r2SCAN+rVV10 gives SnSe(111) [Cmcm] covered by ferroelectric orthorhombic HfO2(110) a W_sep of 1.47 J/m², a shortest interfacial contact distance of 2.17 Å and a potential step due to the interface dipole of -1.24 eV.
r2SCAN+rVV10 gives orthorhombic Mg2SiO4(100) covered by cubic TiC(100) (remark: this method failed a lab check: work of separation) a W_sep of 1.15 J/m².
r2SCAN+rVV10 gives Cmce LaOS(201) on I-42d MgGeAs2(001) a W_sep of 1.01 J/m², a shortest interfacial contact distance of 1.83 Å and a potential step due to the interface dipole of -1.24 eV.
r2SCAN+rVV10 predicts that Cmcm Ta3N5(001) on Pmc21 ScAlN2(100) [wurtzite (11-20)] has a W_sep of 2.47 J/m², a shortest interfacial contact distance of 1.93 Å and a potential step due to the interface dipole of 0.76 eV.